Computed values

MgHgPO4 [P1]
functional: r2SCAN+rVV10
E_form: -2.23 eV/atom

orthorhombic lithium metatitanate [Pmmn, orthorhombic]
functional: HSE
E_form: -2.73 eV/atom
experiment: Li2TiO3 (C2/c): formation enthalpy -1670.7 kJ/mol (298.15 K)

tetragonal barium ditelluride [I4/mcm, tetragonal]
functional: r2SCAN+rVV10
E_form: -1.43 eV/atom

rhombohedral LaSb5O12 [R-3m, rhombohedral]
functional: r²SCAN
E_form: -1.88 eV/atom

trigonal Zr2CS2 [P-3m1, trigonal]
functional: r²SCAN
E_form: -1.38 eV/atom

orthorhombic zinc selenite [Pnma, orthorhombic]
functional: r2SCAN+rVV10
E_form: -1.21 eV/atom
experiment: ZnSeO3 (phase not stated): formation enthalpy -155.9 kcal/mol, or -1.352 eV/atom (298 K)

rhombohedral KF3 [R-3m, rhombohedral]
functional: r²SCAN
E_form: -1.56 eV/atom

cubic TiTa6W [Pm-3, cubic]
functional: r2SCAN+rVV10
E_form: 0.02 eV/atom

rhombohedral mercury(II) orthoborate [R-3c, rhombohedral]
functional: r2SCAN+rVV10
E_form: -1.45 eV/atom

orthorhombic uranium boron carbide [Cmcm, orthorhombic]
functional: r²SCAN
E_form: -0.52 eV/atom

PbSnO3 [R3c]
functional: GGA-PBEsol
E_form: -1.45 eV/atom

Cs2Se3S2 [P212121]
functional: r2SCAN+rVV10
E_form: -0.76 eV/atom